Q: What does ωB97X-D3(BJ) give for gaseous RuO(OH)2⁻ (doublet, anion of: dihydroxooxoruthenium)?
A: The shortest Ru-O distance (center to ligand) is 1.673 Å, the longest Ru-O distance (center to ligand) is 1.922 Å, the smallest O-Ru-O angle is 117 degrees and the largest O-Ru-O angle is 121 degrees.